Calculated properties

SiO2 (amorphous, dried, strained exposed Si, 1.4 free OH/nm²), PCl3 adsorbed, 1.45 nm² periodic slab model / transition-state theory on optB88-vdW//r2SCAN+rVV10 (remark: not checked against measurements; one patch of a glass that a learned potential made; the slab has a lower form) / molecular desorption activation energy from the local Arrhenius slope at 250 °C: 0.65 eV / log10 of the molecular desorption rate constant in s⁻¹ at 150 °C: 8.3 / log10 of the molecular desorption rate constant in s⁻¹ at 250 °C: 9.8 / log10 of the molecular desorption rate constant in s⁻¹ at 350 °C: 10.8 / log10 of the molecular desorption rate constant in s⁻¹ at 450 °C: 11.5